First-principles data

a-GaZnO (Ga:Zn = 1:5), Zn atom (bonded to 4 O; 2.45 Å from the defect) at interstitial H (charge -1; as H on metal; nearest metals Zn at 1.6 Å, Zn at 1.7 Å, Zn at 2.4 Å, Zn at 2.4 Å and Zn at 3.0 Å) by HSE06 on r2SCAN geometries (remark: such values missed their lab check; a learned potential made the glass; usually not the lowest form at this charge) => quadrupole coupling C_Q of ⁶⁷Zn 36.6 MHz